Compound	Symmetry	Method	Remark	Result
ZrNb2CrC4	R3m	PBEsol	-	c13 179.1 GPa; c33 485.9 GPa; c44 221.2 GPa; maximum spin magnetic moment on a single atom 1.468 Bohr magnetons; Poisson's ratio (Hill) 0.231; polycrystalline longitudinal elastic wave velocity vl 8.501 km/s
trigonal Cr2SbTe6	#162	PBEsol	not the ground state	c13 33.23 GPa; c33 57.43 GPa; c44 13.43 GPa; maximum spin magnetic moment on a single atom 2.669 Bohr magnetons; Poisson's ratio (Hill) 0.342; polycrystalline longitudinal elastic wave velocity vl 3.133 km/s
tetragonal Sc2MnGe2	#127	PBEsol	not the ground state	c13 57.68 GPa; c33 169.1 GPa; c44 90.69 GPa; maximum spin magnetic moment on a single atom 2.585 Bohr magnetons; Poisson's ratio (Hill) 0.192; polycrystalline longitudinal elastic wave velocity vl 5.898 km/s
In2SbTe	P4/mmm	PBEsol	-	c13 26.12 GPa; c33 111.6 GPa; c44 18.82 GPa; Poisson's ratio (Hill) 0.306; polycrystalline longitudinal elastic wave velocity vl 3.482 km/s; transverse elastic wave velocity in the polycrystal 1.842 km/s
tetragonal Fe6Co4PtNi	#99	PBEsol	-	c13 202.8 GPa; c33 254.7 GPa; c44 140.4 GPa; maximum spin magnetic moment on a single atom 2.894 Bohr magnetons; Poisson's ratio (Hill) 0.337
tetragonal Hf2AgCu	#99	PBEsol	-	c13 114.2 GPa; c33 181.2 GPa; c44 79.38 GPa; Poisson's ratio (Hill) 0.309; polycrystalline longitudinal elastic wave velocity vl 4.144 km/s; transverse elastic wave velocity in the polycrystal 2.178 km/s
Fe6Co3Pt2Ni	P4mm	PBEsol	-	c13 193.5 GPa; c33 284.9 GPa; c44 129.4 GPa; maximum spin magnetic moment on a single atom 2.886 Bohr magnetons; Poisson's ratio (Hill) 0.315
tetragonal Cr2Rh3Zn	#123	r2SCAN	-	c13 175.7 GPa; c33 238.9 GPa; c44 123.2 GPa; maximum spin magnetic moment on a single atom 2.742 Bohr magnetons; Poisson's ratio (Hill) 0.335
tetragonal CdCoOS	#129	PBEsol	-	c13 52.69 GPa; c33 76.91 GPa; c44 0.64 GPa; maximum spin magnetic moment on a single atom 0.687 Bohr magnetons; Poisson's ratio (Hill) 0.414
tetragonal TiNb2Cu	#99	PBEsol	-	c13 109.9 GPa; c33 227.8 GPa; c44 49.92 GPa; Poisson's ratio (Hill) 0.353; polycrystalline longitudinal elastic wave velocity vl 5.343 km/s; transverse elastic wave velocity in the polycrystal 2.549 km/s
trigonal Ge2Bi2S5	#164	LDA	-	c13 29.87 GPa; c33 64.30 GPa; c44 40.11 GPa; Poisson's ratio (Hill) 0.213
La2SbSe	R-3m	PBEsol	-	c13 52.87 GPa; c33 88.94 GPa; c44 56.54 GPa; Poisson's ratio (Hill) 0.275; polycrystalline longitudinal elastic wave velocity vl 4.150 km/s; transverse elastic wave velocity in the polycrystal 2.313 km/s